First-principles data

[hybrid DFT (HSE06)] CsLaSiO₄ in P2₁/m: calculated bandgap = 6.25 eV